Computed values

1. rhombohedral Mg$_3$N$_2$ (magnesium nitride) in R-3c, (11-20) surface, thickness t = 5.4 Å: r2SCAN surface energy γ 1.6 J/m^2